Formula	Symmetry	Case	Method	Calculated band gap [eV]
TiCuAl2	P4/mmm, no. 123	cell parameters taken from TiPtAl2	M06-SX	0.0